Simulation summary

Calculations on As₂MnO₇ (space group C2, monoclinic) (ion: Mg, by: interstitial) with the learned potential PET-OMat (on structures that it relaxed and DFT didn't) yield a migration barrier for interstitial Mg, by a learned potential of 1.49 eV and a migration barrier for interstitial Mg in all three directions, by a learned potential of 2.65 eV.